Computed values

rev-vdW-DF2 predicts that the reaction Ni(CH2CHCH2)(Cp)* → Ni(cyclo[CCHCHCHCH])(CH2CHCH2)* + H* on Ni/Si-terminated NiSi(111) precovered with 3.5 CH3 per nm² (cell cross-section 1.16 nm^2) (remark: this method missed its lab check on clean surfaces' barriers; the barrier may be far too high, as the path may not begin at the reactant's lowest pose; the layer rearranges into a higher form than its reference, and a lower one may exist; it binds differently on the clean surface) has a transition-state energy relative to that on the clean surface, both referenced to the gas phase of 0.88 eV.
rev-vdW-DF2 gives the reaction Ir(MeCp)(chd)* → Ir(cyclo[CH2CHCHCHCHCH])(MeCp)* + H* on Ir(211) precovered with 1.6 (MeCp) per nm² (1.82 nm² cell, chd: 1,3-cyclohexadiene) (remark: this method missed its lab check on clean surfaces' barriers; the clean surface's value is doubtful; it binds differently on the clean surface) a transition-state energy relative to that on the clean surface, both referenced to the gas phase of 1.70 eV.
RPBE//rev-vdW-DF2 predicts that the elementary step CH3CH2I* ⟶ CH3CHI* + H* on a Ru(0001) surface precovered with 1,5-cyclooctadiene at 1.3 nm⁻² (1.59 nm² cell, cod: 1,5-cyclooctadiene) (remark: a lower path, on which other bonds change too, may exist; a reactant or product has no intact minimum; the clean surface's cell may differ in width; the clean surface's value is doubtful; further bonds break past the saddle) has a transition-state energy relative to that on the clean surface, both referenced to the gas phase of 0.81 eV.
optB88-vdW//rev-vdW-DF2 gives the reaction Mo(C6H6)(CO)3* → Mo(CO)3* + C6H6* on Mo(110) precovered with 9.1 NH per nm² (1.75 nm² cell) (remark: the same calculation in rev-vdW-DF2 missed its lab check on clean surfaces' barriers; counts from the reactant's rearranged layer; the top may be too high, as its layer is in a higher form than the reactant's; only an estimate, as no saddle converged; the clean surface's value is doubtful) a transition-state energy relative to that on the clean surface, both referenced to the gas phase of 2.62 eV.
RPBE//rev-vdW-DF2 predicts that the SiH3CH3* → SiH2CH3* + H* step on Si-terminated NbSi2(10-12) at a N(CH3)2 precoverage of 3.9 nm⁻² (cell cross-section 1.53 nm^2) (remark: the layer rearranges into a higher form than its reference, and a lower one may exist; it binds differently on the clean surface) has a transition-state energy relative to that on the clean surface, both referenced to the gas phase of 1.19 eV.
RPBE//rev-vdW-DF2 gives the reaction TiBr4* → TiBr3* + Br* on Al-terminated Al3Ti(110) precovered with 17.1 Al per nm² (1.4 nm² cell) (remark: DFT didn't follow the whole path; it binds differently on the clean surface; the clean surface's value is doubtful) a transition-state energy relative to that on the clean surface, both referenced to the gas phase of 1.10 eV.
r2SCAN+rVV10//rev-vdW-DF2 gives the reaction Cu(P(CH3)3)(acac)* → Cu(acac)* + P(CH3)3* on Al-terminated θ-CuAl2(001) precovered with 15.9 Al per nm² (1.83 nm² cell, acac: acetylacetonate) (remark: the same calculation in rev-vdW-DF2 missed its lab check on clean surfaces' barriers; the clean surface was searched harder than the layer; it binds differently on the clean surface; the clean surface's value is doubtful) a transition-state energy relative to that on the clean surface, both referenced to the gas phase of 0.41 eV.
r2SCAN+rVV10//rev-vdW-DF2 gives the elementary step MoOBr* → MoBr* + O* on the O-precovered (8.9 per nm²) Si-terminated Mo3Si(110) surface (cell cross-section 1.35 nm^2) (remark: the same calculation in rev-vdW-DF2 missed its lab check on clean surfaces' barriers; the layer has a lower arrangement that the search missed; the layer rearranges into a higher form than its reference, and a lower one may exist) a transition-state energy relative to that on the clean surface, both referenced to the gas phase of -0.06 eV.
optB88-vdW//rev-vdW-DF2 gives the reaction Co(iPr-amd)2* → Co(iPr-amd)* + iPr-amd* on Co/Si-terminated CoSi(100) precovered with 1.9 N(CH3)2 per nm² (1.56 nm² cell, iPr-amd: N,N'-diisopropylacetamidinate) (remark: the same calculation in rev-vdW-DF2 missed its lab check on clean surfaces' barriers; the barrier may be far too high, as the path may not begin at the reactant's lowest pose; the surface itself rearranges; the layer rearranges into a higher form than its reference, and a lower one may exist; the clean surface was searched harder than the layer; only an estimate, as no saddle converged; the clean surface's value is doubtful; it binds differently on the clean surface) a transition-state energy relative to that on the clean surface, both referenced to the gas phase of 3.52 eV.
r2SCAN+rVV10//rev-vdW-DF2 predicts that the reaction SiH3CH3* → CH3* + SiH3* on Si-terminated MnP-type RhSi(011) (axes b < a < c) precovered with 8.8 CH3 per nm² (1.58 nm² cell) (remark: the same calculation in rev-vdW-DF2 missed its lab check on clean surfaces' barriers; the layer has a lower arrangement that the search missed; counts from the reactant's rearranged layer; the top may be too high, as its layer is in a higher form than the reactant's; the search may have missed a lower arrangement of the layer; only an estimate, as no saddle converged; it binds differently on the clean surface) has a transition-state energy relative to that on the clean surface, both referenced to the gas phase of 1.87 eV.
optB88-vdW//rev-vdW-DF2 gives the elementary step Al(CH3)2Cl* → Al(CH3)2* + Cl* on RhAl(110) (Al/Rh termination, CH3 precoverage 7.9 nm⁻²) (cell cross-section 1.01 nm^2) (remark: the same calculation in rev-vdW-DF2 missed its lab check on clean surfaces' barriers; the saddle has no imaginary mode on a rigid slab; the layer rearranges into a higher form than its reference, and a lower one may exist; it binds differently on the clean surface) a transition-state energy relative to that on the clean surface, both referenced to the gas phase of 3.04 eV.
optB88-vdW//rev-vdW-DF2 gives the reaction AlH3(N(CH3)3)* → AlH3* + N(CH3)3* on Al/Sc-terminated Al3Sc(111) precovered with 2.5 (MeCp) per nm² (cell cross-section 2.03 nm^2) (remark: the same calculation in rev-vdW-DF2 missed its lab check on clean surfaces' barriers; the surface itself rearranges; the layer rearranges into a higher form than its reference, and a lower one may exist; may include a further rebuilding of the surface; it binds differently on the clean surface; the clean surface's cell may differ in width) a transition-state energy relative to that on the clean surface, both referenced to the gas phase of 0.44 eV.
optB88-vdW//rev-vdW-DF2 predicts that the reaction Co(EtCp)2* → Co(cyclo[C(CHCH3)CHCHCHCH])(EtCp)* + H* on Si-terminated CoSi2(111) precovered with 8.1 H per nm² (cell cross-section 1.49 nm^2) (remark: the same calculation in rev-vdW-DF2 missed its lab check on clean surfaces' barriers; the layer has a lower arrangement that the search missed; it binds differently on the clean surface) has a transition-state energy relative to that on the clean surface, both referenced to the gas phase of 0.18 eV.
RPBE//rev-vdW-DF2 predicts that the reaction SiH3CH3* → CH3* + SiH3* on Si-terminated PtSi(011) (axes b < a < c) precovered with 3.8 CH3 per nm² (1.58 nm² cell) (remark: it binds differently on the clean surface) has a transition-state energy relative to that on the clean surface, both referenced to the gas phase of 0.14 eV.
optB88-vdW//rev-vdW-DF2 gives the dissociation of CO2* into CO* and O* on the Si-terminated (112) surface of tetragonal MoSi2 precovered with 7.3 O atoms/nm² (cell cross-section 1.24 nm^2) (remark: the same calculation in rev-vdW-DF2 missed its lab check on clean surfaces' barriers; the layer has a lower arrangement that the search missed; the surface itself rearranges; counts from the reactant's rearranged layer; the top may be too high, as its layer is in a higher form than the reactant's; may include a further rebuilding of the surface; only an estimate, as no saddle converged) a transition-state energy relative to that on the clean surface, both referenced to the gas phase of 0.23 eV.
optB88-vdW//rev-vdW-DF2 predicts that the reaction SiH3N(CH3)2* → N(CH3)2* + SiH3* on Si-terminated TaSi2(10-12) precovered with 7.9 CH3 per nm² (1.53 nm² cell) (remark: the same calculation in rev-vdW-DF2 missed its lab check on clean surfaces' barriers; the layer has a lower arrangement that the search missed; the saddle has no imaginary mode on a rigid slab; the surface itself rearranges; the layer rearranges into a higher form than its reference, and a lower one may exist; it binds differently on the clean surface) has a transition-state energy relative to that on the clean surface, both referenced to the gas phase of 2.14 eV.
RPBE//rev-vdW-DF2 gives the reaction Ni(CH2CHCH2)(Cp)* → Ni(CH2CHCH)(Cp)* + H* on Si-terminated NiSi2(111) precovered with 5.2 CH3 per nm² (cell cross-section 1.15 nm^2) (remark: it binds differently on the clean surface) a transition-state energy relative to that on the clean surface, both referenced to the gas phase of 1.51 eV.
r2SCAN+rVV10//rev-vdW-DF2 gives the reaction OH* → H* + O* on Ni-terminated δ-Ni2Si(100) (axes b < a < c) precovered with 13.4 Si per nm² (cell cross-section 1.05 nm^2) (remark: the same calculation in rev-vdW-DF2 missed its lab check on clean surfaces' barriers; the barrier may be too high, as the path starts above the reactants' lowest state) a transition-state energy relative to that on the clean surface, both referenced to the gas phase of -1.08 eV.
rev-vdW-DF2 predicts that the reaction Rh(MeCp)* → Rh(cyclo[C(CH2)CHCHCHCH])* + H* on Rh(211) precovered with 5.6 O per nm² (cell cross-section 1.07 nm^2) (remark: this method missed its lab check on clean surfaces' barriers; the search may have missed a lower arrangement of the layer; it binds differently on the clean surface) has a transition-state energy relative to that on the clean surface, both referenced to the gas phase of 0.87 eV.
optB88-vdW//rev-vdW-DF2 gives the reaction Ru(acac)2(CO)2* → Ru(acac)2(CO)* + CO* on Al-terminated RuAl(100) precovered with 11.2 H per nm² (1.61 nm² cell, acac: acetylacetonate) (remark: the same calculation in rev-vdW-DF2 missed its lab check on clean surfaces' barriers; it binds differently on the clean surface) a transition-state energy relative to that on the clean surface, both referenced to the gas phase of -2.00 eV.
RPBE//rev-vdW-DF2 gives the reaction Ni(dmap)2* → Ni(CH3N(CH3)CH2C(CH3)O)(dmap)* + H* on Al/Ni-terminated NiAl(110) precovered with 7.3 CH3 per nm² (1.64 nm² cell, dmap: 1-dimethylamino-2-propoxide) (remark: it binds differently on the clean surface) a transition-state energy relative to that on the clean surface, both referenced to the gas phase of 1.05 eV.